| formula | space group | system | method | remark | result |
|---|---|---|---|---|---|
| AlSiTe | R-3m | - | LDA | - | CBM effective mass 0.59 m_e |
| NiAl₈ | I4/mmm | neutral antisite nickel on the aluminum sublattice (next to 11 Al and 1 Ni), 27-atom cell, Ni-rich | r2SCAN | - | formation energy -0.91 eV |
| Mo₂SSeTe₂ | C2/m | free-standing 2D crystal, 2 layers | HSE06+D3 | - | calculated minimum direct band gap 1.738 eV |
| ZrNb3V8 | P3m1 | neutral Nb vacancy (next to 3 Nb, 12 V and 1 Zr), 36-atom cell, from the pure elements | r2SCAN+D3(BJ) | - | formation energy 5.90 eV |
| Au₃CuIn₂Sn₆(10-10) surface | P-3m1 | 3.8 Å film | PET-MAD-S 1.6 (machine-learned potential) | - | surface energy per unit area 0.49 J m⁻² |
| Cd₂HfTiO₆ | R3 | - | PBEsol | doubtful | hole conductivity effective mass (directional harmonic mean) 1.337 m_e |
| SrCu₂B₂O₆ | I4/mcm | iron dopant on a copper site, 1 in 8 | r2SCAN | not the ground state | unit-cell parameter a 9.011 angstrom; lattice parameter c 6.676 angstrom; average of the 4 shortest interatomic distances from the doping site 1.898 angstrom; volume change per atom 0.279 % |
| YScFe₂CGe₂(010) surface | Cm | 5.8 Å film | HSE06 | - | net magnetic moment μ 0.59 μB/atom |